Calculated properties

At the RPBE on rescaled rev-vdW-DF2 geometries level, oxygen ingress at the Co/Si-terminated (110) face of CoSi2 (the most weakly bound atom of an adsorbed layer of 9.9 O atoms/nm² (8 per cell), with the others left on the surface, from its most stable site on the surface to that up to 2.15 Å deep) (remark: not checked against measurements; the saddle leads to a state with a displaced host atom; not the effective barrier, as the route passes a lower minimum that would trap the atom) shows an energy of the saddle point relative to the starting site, without zero-point energy of 2.08 eV. According to r2SCAN+rVV10 on rescaled rev-vdW-DF2 geometries, inward diffusion of H at the Si-terminated hexagonal MoSi2(10-11) surface (1.4 H atoms/nm², from its most stable site up to 2.15 Å deep to that 2.15 to 4.3 Å deep) (remark: not checked against measurements; not the effective barrier, as the route passes a lower minimum that would trap the atom) has an energy of the saddle point relative to the starting site, without zero-point energy of 0.50 eV.